Compound  Symmetry  System  Method  Remark  Substitutional energy [eV]
Ti$_{4}$RuNi$_{3}$ intermetallic  #123  $\mathrm{Mo_{Ru}}$, on 1 of 4 sublattice sites  hybrid DFT (HSE06)  -  1.2
TiS (titanium monosulfide)  #187  $\mathrm{Au_{Ti}}$, on 1 of 18 sublattice sites  hybrid DFT (HSE06)  doubtful: it includes the strain energy of another functional's geometry  5.1
B11 TiAu  P4/nmm  Co substituting for Ti, 1 in 16  BEEF-vdW  doubtful: it includes the strain energy of another functional's geometry  1.4
titanium tungsten chromium nitride TiWCr$_{2}$N$_{2}$  #99  $\mathrm{O_{N}}$ (next to 1 Cr, 1 Ti and 4 W), on 1 of 8 sublattice sites  r²SCAN+rVV10  -  -0.7
Hf3Ti2Ge3  P63/mcm  Pb substituting for Ge, 1 in 12  hybrid DFT (HSE06)  -  2.1
Nb$_{3}$V$_{8}$Al intermetallic  #156  $\mathrm{Ta_{V}}$ (site 2 of 4), on 1 of 24 sublattice sites  DFT (PBEsol)  -  0.4
MgZr$_{6}$Al intermetallic  #123  $\mathrm{Ga_{Al}}$, on 1 of 4 sublattice sites  PET-OMat-S (machine-learned potential)  -  -0.1
Ag4TiTe4  I-42m  Sb substituting for Ti, 1 in 4  vdW-DF-cx  doubtful: it includes the strain energy of another functional's geometry  3.0
strontium titanium lead oxide Sr$_{2}$TiPbO$_{6}$  #14  $\mathrm{N_{O}}$ (site 2 of 3), on 1 of 24 sublattice sites  DFT (PBEsol)  -  5.1
MnAl6  Cmcm  Ge substituting for Mn, 1 in 6  DFT (r2SCAN)  -  2.7
hexagonal GaInO$_{3}$  -  $\mathrm{P_{Ga}}$, on 1 of 6 sublattice sites  DFT (PBEsol)  -  2.7
scandium platinum silicide Sc$_{3}$Pt$_{7}$Si$_{4}$  #2  $\mathrm{Zr_{Sc}}$ (16-fold site), on 1 of 6 sublattice sites  hybrid DFT (HSE06)  -  0.5
Bi$_{4}$STe$_{5}$  #1  $\mathrm{Se_{Te}}$ (site 5 of 5), on 1 of 15 sublattice sites  HSE06+D3(BJ)  doubtful: it includes the strain energy of another functional's geometry  -0.2
Li2InGaSe4  I-4  Si substituting for Ga, 1 in 5  DFT (PBEsol)  -  1.7
InSeO3F  P2_1/m  H_O (2-fold site), 1 in 12  DFT (PBEsol)  -  3.6
IrRh$_{5}$Al$_{6}$ intermetallic  #12  $\mathrm{Ga_{Al}}$ (next to 2 Ir and 6 Rh), on 1 of 18 sublattice sites  BEEF-vdW  doubtful: it includes the strain energy of another functional's geometry  1.0
β-aluminum titanate  #63  $\mathrm{S_{O}}$ (next to 2 Al and 1 Ti), on 1 of 30 sublattice sites  DFT (r2SCAN)  -  4.8
AlB$_{3}$P$_{3}$As  #6  $\mathrm{Te_{As}}$, on 1 of 8 sublattice sites  SCAN+rVV10  doubtful: it includes the strain energy of another functional's geometry  2.4
vanadium boride V$_{3}$B$_{2}$  #127  $\mathrm{F_{B}}$, on 1 of 12 sublattice sites  OFR2  doubtful: it includes the strain energy of another functional's geometry  1.0
TiCo$_{2}$Al$_{5}$ intermetallic  #139  $\mathrm{Ru_{Co}}$, on 1 of 8 sublattice sites  DFT (PBEsol)  -  0.1
Nb$_{6}$VAl intermetallic  #200  $\mathrm{Hf_{V}}$, on 1 of 4 sublattice sites  PET-OMat-S (machine-learned potential)  -  0.2
In$_{8}$SeS$_{7}$  #6  $\mathrm{Cl_{S}}$ (site 4 of 7), on 1 of 14 sublattice sites  MACE-MPA-0+D3(BJ) (machine-learned potential)  -  -0.5
SiSSe  #2  $\mathrm{As_{S}}$, on 1 of 12 sublattice sites  r²SCAN+D3(BJ)  -  2.1
Pt$_{2}$CuAl intermetallic  #123  $\mathrm{Sb_{Cu}}$, on 1 of 8 sublattice sites  hybrid DFT (HSE06)  doubtful: it includes the strain energy of another functional's geometry  1.1
rutile nickel fluoride  #136  $\mathrm{Cl_{F}}$, on 1 of 16 sublattice sites  DFT (r2SCAN)  -  2.6
WFe$_{2}$Ni intermetallic  #123  $\mathrm{Mn_{Fe}}$, on 1 of 16 sublattice sites  r²SCAN+rVV10  doubtful: it includes the strain energy of another functional's geometry  -0.3
Sn$_{5}$Ge$_{3}$O$_{8}$  #25  $\mathrm{Pb_{Sn}}$ (site 4 of 5), on 1 of 10 sublattice sites  PET-OMat-S (machine-learned potential)  doubtful: it includes the strain energy of another functional's geometry  0.3
strontium silver arsenide SrAg$_{6}$As$_{2}$  #123  $\mathrm{In_{Ag}}$ (site 1 of 3), on 1 of 24 sublattice sites  hybrid DFT (HSE06)  -  -0.4
hafnium niobium nitride HfNb$_{2}$N$_{3}$  #187  $\mathrm{H_{N}}$ (site 1 of 3), on 1 of 24 sublattice sites  DFT (PBEsol)  -  3.0
PdNF  #2  $\mathrm{S_{F}}$, on 1 of 12 sublattice sites  hybrid DFT (HSE06)  doubtful: it includes the strain energy of another functional's geometry  1.9
La5Sn3O  Fmmm  F substituting for O, 1 in 4  hybrid DFT (HSE06)  doubtful: it includes the strain energy of another functional's geometry  0.5
IrO$_{2}$ (iridium oxide)  #136  $\mathrm{Ru_{Ir}}$, on 1 of 8 sublattice sites  TPSS  doubtful: it includes the strain energy of another functional's geometry  -0.9